clean (111) facet of Cu, RuO4 adsorbed on a full inhibitor layer of ethanol (bound by EtOH → C2H5O* + ½ H2; 4.7 per nm²), less one molecule per cell,, surface cell area 1.48 nm²; r2SCAN+rVV10 (remark: the inhibitors move aside, over an unknown barrier); d_min(O_molecule–Cu_surface): 1.97 Å; elevation of the precursor's Ru above the highest non-hydrogen atom of the undisturbed layer: -0.7 Å; Bader charge of the adsorbate: -2.09 e